* Ru(CH3)Cp(CO)2 adsorbed on Ru(0001) precovered with 7.5 NH per nm², 1.59 nm² of surface per periodic cell: RPBE//rev-vdW-DF2 (remark: the same calculation in rev-vdW-DF2 missed its lab check on clean surfaces; it may split as it lands; the layer has a lower arrangement that the search missed) change in adsorption energy from the clean surface (positive if weaker) 1.10 eV